First-principles data

1. orthorhombic CaIrGaSn [No. 36]: r2SCAN electric field gradient (EFG) Vzz at calcium nuclei -3.46 ×10²¹ V/m², asymmetry parameter of the electric field gradient at Ca 0.89, magnitude of e²qQ/h at the Ca site 3.42 MHz, highest-frequency Ca NQR line 0.670 MHz, electric field gradient (EFG) Vzz at gallium nuclei 8.98 ×10²¹ V/m², asymmetry parameter of the electric field gradient at Ga 0.10